Compound  Symmetry  Functional  Calculated band gap [eV]
Cd2V2O7  C2/m  GW (G0W0 from r2SCAN)  4.35